{"formula": "F/InP(110) with 20.4 F atoms nm⁻² adsorbed on the originally clean surface", "case": "1.47 nm² slab cell", "xc": "r²SCAN+rVV10", "remark": "a rebuilt layer, which a real surface needn't reach; this method missed its lab check on level shifts", "highest occupied level of the slab's upper half (relative to vacuum) [eV]": -5.86, "lowest unoccupied level of the slab's upper half (relative to vacuum) [eV]": -4.14}
{"formula": "gaseous Ir(dmae)2", "case": "name: bis(2-dimethylaminoethoxo)iridium", "xc": "B2GP-PLYP-D3(BJ)//ωB97X-D3(BJ)", "remark": "not checked against measurements", "vertical ionization energy [eV]": 6.03, "adiabatic ionization energy [eV]": 5.57}
{"formula": "CH3CH(CH3)O* → CH3C(CH3)O* + H* on Rh(111)", "xc": "optB88-vdW//rev-vdW-DF2", "remark": "the same calculation in rev-vdW-DF2 missed its lab check", "activation barrier from the adsorbed reactant [eV]": 0.69}
{"formula": "(101) surface of α-cristobalite SiO2 with 4.9 Q³ silanols/nm²", "case": "band of the O-H stretch of hydrogen-bonded OH bonded to Si (the higher in wavenumber of 2 such; one mode per cell) at the reacting site before the step O-Hf(C5H5)(NMe2)2* → O-HfH(C5H5)(NMe2)* + MeN=CH2 (earlier: HfCp(NMe2)3 binds at O-H and loses NMe2 as HNMe2), 1.6 nm² per periodic cell", "xc": "PBEsol", "remark": "not checked against measurements; rough, from few k-points", "infrared intensity (per cell, summed over both in-plane directions) [km/mol]": 1200}
{"formula": "bare ruthenium(0001)", "case": "reaction RuO4 → RuO3* + O* at a full inhibitor layer of bis(dimethylamino)dimethylsilane (bound by SiMe2(NMe2)2 → SiC6H17N2* + ½ H2; 1.9 per nm²), less one molecule per cell,, in-plane cell area 1.57 nm²", "xc": "r²SCAN+rVV10", "remark": "an unconfirmed saddle", "Bader charge of the reacting O atom at the transition state [e]": -0.98}
{"formula": "dissociative ionization of gas-phase ZrOI by electron impact to give ZrO⁺ + I + 2e⁻", "xc": "r²SCAN-D4//ωB97X-D3(BJ)", "remark": "not checked against measurements", "thermochemical threshold energy at 0 K [eV]": 10.30}
{"formula": "gas-phase dissociation AlF3(SMe2) → AlF3 + Me2S", "xc": "PBE0-D3(BJ)//ωB97X-D3(BJ)", "remark": "not checked against measurements", "bond dissociation energy at 0 K [eV]": 1.34}
{"formula": "gas-phase dissociative electron attachment e⁻ + LaCl2(SMe) → LaCl2⁻ + SMe", "xc": "CCSD(T)//ωB97X-D3(BJ)", "remark": "not checked against measurements", "thermochemical threshold energy at 0 K [eV]": 2.28}
{"formula": "gaseous RuMeF3⁺", "case": "doublet, rearranged, cation of: trifluoro(methyl)ruthenium", "xc": "ωB97X-D3(BJ)", "remark": "a ground state's spin is unsure; lacks the spin-orbit correction", "zero-point energy [eV]": 1.225, "lowest harmonic wavenumber [cm-1]": 34, "highest harmonic wavenumber [cm-1]": 3248}
{"formula": "gaseous Hf(NMe2)3", "xc": "PBE0-D3(BJ)", "Hf-N distance (centre to ligand) [Å]": 2.024, "intrinsic atomic orbital charge on the central Hf [e]": 0.98, "Bader charge on the central Hf [e]": 1.86}
{"formula": "amorphous InGaZnO4 of low density (5.53 g/cm³)", "case": "O atom (of a hydroxyl; neighbours In at 2.15 Å (which has 6 O), In at 2.19 Å (6 O), In at 2.48 Å (6 O); H at 0.964 Å; 0.96 Å from the defect) at interstitial H (charge +1; as a hydroxyl; nearest metals In at 2.6 Å, Zn at 2.7 Å, In at 2.8 Å, Ga at 3.0 Å and In at 3.1 Å)", "xc": "LAK on r²SCAN geometries", "remark": "such values missed their lab check; a learned potential made the glass", "quadrupole coupling C_Q of ¹⁷O [MHz]": -7.70, "field-gradient asymmetry η": 0.30}
{"formula": "YAl3N4", "sg": "Cm, no. 8", "case": "Mo incorporated on the Al sublattice, ordered-alloy cell, site 2a, N coordination number 4, mean interatomic distance to these N atoms 1.95 Å", "xc": "DD-RSH-CAM", "remark": "this charge state isn't settled", "distance from the Mo atom to its nearest neighbour, N (charge 0) [Å]": 1.92, "displacement of the Mo atom from the lattice site (charge 0) [Å]": 0.20, "distance from the Mo atom to its nearest neighbour, N (charge -1) [Å]": 2.00, "displacement of the Mo atom from the lattice site (charge -1) [Å]": 0.26}
{"formula": "single gas-phase pair of neutral Ge and W atoms", "case": "lowest-lying state found, classical elastic scattering, repulsive part of the interaction, vs. relative kinetic energy", "xc": "scalar-relativistic ωB97M-V", "remark": "not checked against measurements", "momentum-transfer cross section (at 100 eV) [Å²]": 4.59, "momentum-transfer cross section (at 300 eV) [Å²]": 2.94, "momentum-transfer cross section (at 1000 eV) [Å²]": 1.67, "momentum-transfer cross section (at 3000 eV) [Å²]": 0.939}
{"formula": "O-deficient, Mg-doped monoclinic Hf0.5Zr0.5O2 (P21/c), 3.12% of cation sites holding Mg and 1.56% of O sites empty for charge neutrality", "case": "Zr16Hf15MgO63 SQS supercell, one configuration, matched to the polar phase's (001) plane at +1% biaxial strain, own lowest-energy orientation", "xc": "LDA", "remark": "not checked against measurements", "mean static permittivity (at fixed strain)": 18.7, "static permittivity normal to the film (at fixed strain, with its long axis along the film's normal and its twofold axis in the film's plane)": 15.5, "mean optical permittivity": 5.08, "lowest principal static permittivity (at fixed strain)": 15.3, "middle principal static permittivity (at fixed strain)": 20.1, "highest principal static permittivity (at fixed strain)": 20.8}
{"formula": "gas-phase reaction ZrF4(NHMe2) → ZrF4 + HNMe2", "xc": "a collision-limit estimate on ωB97M-V//PBE0-D3(BJ)", "remark": "not checked against measurements", "log10 of an upper bound on the high-pressure rate constant in s⁻¹ (200 °C)": 5.9, "log10 of an upper bound on the high-pressure rate constant in s⁻¹ (300 °C)": 8.0, "log10 of an upper bound on the high-pressure rate constant in s⁻¹ (400 °C)": 9.5}
{"formula": "clean (110) surface of molybdenum", "case": "surface Mo atom (bonded to 10 Mo, and to C and Ga of the adsorbate; 0.1 Å above the adsorbate-free surface's top heavy atom; one of 3 alike) beside intact adsorbed GaMe3, coverage = 0.89/nm2", "xc": "RPBE ΔSCF on r²SCAN+rVV10 geometries", "remark": "its lab check passed, but had no case like this; at best metastable, as a reacted form is lower", "core-level Mo 3d5/2 binding energy (from the Fermi level, calibrated to one measured line) [eV]": 227.76, "core-level Mo 3d5/2 binding-energy shift (relative to the substrate's own line) [eV]": -0.14}
{"formula": "reaction SiIN(C(CH3)(NCH3))(CH3)* → SiN(C(CH3)(NCH3))(CH3)* + I* on Sc/Si-terminated ScSi(010) (axes c < a < b)", "xc": "rev-vdW-DF2", "remark": "the barrier may be far too high, as the path may not begin at the reactant's lowest pose", "Si-I distance in the transition state (breaking bond) [Å]": 3.05, "magnitude of the transition state's imaginary frequency (rigid slab) [cm-1]": 20, "net Bader charge on the adsorbate in the transition state [e]": -1.93, "zero-point correction to the forward barrier [eV]": -0.06}
{"formula": "gas-phase ligand exchange Mo(N(CH3)2)4 + BH3 → MoH(N(CH3)2)3 + BH2N(CH3)2", "xc": "ωB97X-D3(BJ)", "Mo-N distance (reacting bond in the first reactant) [Å]": 1.93, "Mo-N Mayer bond order (reacting bond in the first reactant)": 0.96, "Hirshfeld charge on the Mo in the first reactant [e]": 0.64, "B-H distance (reacting bond in the second reactant) [Å]": 1.20, "B-H Mayer bond order (reacting bond in the second reactant)": 0.98, "Hirshfeld charge on the B in the second reactant [e]": 0.18}
{"formula": "clean (110) surface of tungsten", "case": "C atom (in C6H15NSi; bonded to 3 H and C; one of 3 alike) of reacted SiH3(NiPr2) (split into C6H16NSi (on W) and H (on W)), coverage = 0.88/nm2", "xc": "r²SCAN ΔSCF on r²SCAN+rVV10 geometries", "remark": "its lab check passed, but had no case like this; other products may be lower; the hole is probably overscreened in this small cell; a charge-transfer final state, so the main line may lie higher", "core-level C 1s binding energy (from the Fermi level, calibrated to one measured line) [eV]": 285.18}
{"formula": "Ca-doped antipolar orthorhombic Pbca Hf0.5Zr0.5O2 with 3.12% Ca on the cation sites and 1.56% charge-compensating O vacancies on the O sites", "case": "Zr16Hf15CaO63 SQS supercell, one configuration, matched to the polar phase's (001) plane at -3% biaxial strain, own lowest-energy orientation", "xc": "PBEsol", "remark": "not checked against measurements", "energy relative to the polar Pca21 film [meV per formula unit]": -82.1}
{"formula": "heavily doped InAs (F-43m) with 3.7% substitution of As by S ([S] = 6.6×10²⁰ cm⁻³)", "case": "charge-neutral periodic doping, cell fixed to the undoped r2SCAN+rVV10 lattice, dopant site symmetry -43m", "xc": "r2SCAN", "remark": "not checked against measurements", "mean nearest-neighbor distance of S [Å]": 2.658, "displacement of S from the lattice site [Å]": 0.00, "mean nearest-neighbor distance of the replaced atom in the undoped host [Å]": 2.634}
{"formula": "rutile-structured TiO2 with 1 magnesium substituted for titanium and 2 interstitially incorporated hydrogen per 16 formula units", "case": "most stable configuration found, fully relaxed, P-1 symmetry, ideal rutile axes, a ≤ b", "xc": "r²SCAN+rVV10", "remark": "not checked against measurements; the rutile cell can't hold a distortion that may lower it; functionals disagree on whether it's polar; undoped rutile TiO2 comes out much too soft; includes local shifts around the defects", "ionic polarization from formal charges [μC/cm²]": 0.0}
{"formula": "inward diffusion of H at the Ni-terminated δ-Ni2Si(100) surface", "case": "axes b < a < c, 1.9 H atoms/nm², from its most stable site on the surface to that up to 2.15 Å deep, no tunneling", "xc": "BEEF-vdW + harmonic transition-state theory on rescaled rev-vdW-DF2 geometries and vibrations", "remark": "not checked against measurements", "log10 of the rate constant in s⁻¹ (200 °C)": 1.8, "log10 of the rate constant in s⁻¹ (300 °C)": 3.8, "log10 of the rate constant in s⁻¹ (400 °C)": 5.1}
{"formula": "Si(111):H with one H per top Si", "case": "etch step (*Si)GeCl3 + HF(g) → *SiH + GeCl3F(g) (HF breaking the last Ge-Si back bond), 1.15 nm² slab cell", "xc": "RPBE//r²SCAN+rVV10", "remark": "r2SCAN+rVV10 missed its lab check on barriers", "activation barrier (from the adsorbed state) [eV]": 2.32, "transition-state energy (relative to the separated reactants) [eV]": 2.27, "reverse barrier (from the adsorbed products) [eV]": 2.34}
{"formula": "zinc-blende carborundum", "case": "Sc incorporated on the Si sublattice, charge state -1, free-carrier scattering neglected", "xc": "PBEsol (partly with r²SCAN force constants) + T-matrix and Boltzmann transport", "remark": "the same calculation in r2SCAN missed its lab check on dopants that give free carriers; the defect's scattering is probably a little low; may not be converged in the phonon mesh; from a small supercell, whose images affect the defect strongly", "threshold defect concentration (lowering the lattice thermal conductivity at 300 K by 10%) [cm⁻³]": 4.1e+18, "threshold defect concentration (lowering the lattice thermal conductivity at 300 K by 50%) [cm⁻³]": 9.3e+19}
{"formula": "aqueous-phase reaction between HF and GeH3(GeH3) forming GeH3F and GeH4", "case": "1 M in pure H2O, no dissociation, no explicit solvent waters", "xc": "DLPNO-CCSD(T)/CBS//B3LYP-D4 plus ωB97M-V/SMD solvation", "remark": "checked against only a few measurements; the continuum hydrates HF too weakly", "Gibbs energy of reaction at 25 °C [kJ/mol]": -18.4}
{"formula": "a-InGaZnO (In:Ga:Zn = 5:1:6)", "case": "Zn atom (bonded to 5 O; 3.56 Å from the defect) at interstitial H (charge +1; as a hydroxyl; nearest metals In at 2.5 Å, In at 2.7 Å, In at 2.7 Å, Zn at 2.8 Å and Zn at 3.0 Å)", "xc": "HSE06 on r²SCAN geometries", "remark": "such values missed their lab check; a learned potential made the glass", "quadrupole coupling C_Q of ⁶⁷Zn [MHz]": 14.5}
{"formula": "gas-phase dissociative ionization e⁻ + TaMe5 → TaMe4 + CH3⁺ + 2 e⁻", "xc": "CCSD(T)//ωB97X-D3(BJ)", "remark": "not checked against measurements; a structure keeps a stray imaginary mode", "thermochemical threshold energy at 0 K [eV]": 12.22}
{"formula": "first intermediate in the aqueous cleavage of the Ge-Ge bond of GeH2F-GeH3 (a cluster model of germanium) by water", "case": "3 further explicit waters, in pure water, associative path; at this point: adduct", "xc": "ωB97M-V/SMD//B3LYP-D4", "Ge-Ge Wiberg bond order (bond to the leaving group)": 0.96, "intrinsic atomic orbital charge on the central Ge [e]": 0.73, "intrinsic atomic orbital charge on the leaving Ge [e]": 0.24, "Ge-O Wiberg bond order (new bond)": 0.41}
{"formula": "wurtzite gallium mononitride", "sg": "P63mc, no. 186", "case": "Ga-site vacancy next to Mg incorporated on the Ga sublattice, charge -1, spin 3/2, about C1 symmetry, nucleus: Ga with 4 N at 1.93 to 1.95 Å, 3.85 Å from the atom with the most spin", "xc": "DD-PBE0 on HSE06 geometries", "remark": "the isotropic part lacks core polarization", "isotropic ⁶⁹Ga hyperfine coupling a [MHz]": -31.2, "axial ⁶⁹Ga hyperfine coupling b (A∥ = a + 2b) [MHz]": -0.47}
{"formula": "gas-phase reaction TeMe(OtBu) → TeMe + OtBu", "xc": "ωB97M(2)//PBE0-D3(BJ)", "remark": "not checked against measurements; spin-orbit coupling is treated only roughly", "bond dissociation enthalpy at 298 K [kJ/mol]": 224.7}
{"formula": "a-InGaZnO (In:Ga:Zn = 2:1:3)", "case": "Ga atom (bonded to 4 O at 1.83 to 1.87 Å), no defects, quench #2", "xc": "LAK on r²SCAN geometries", "remark": "such values missed their lab check; a learned potential made the glass", "quadrupole coupling C_Q of ⁷¹Ga [MHz]": -8.4}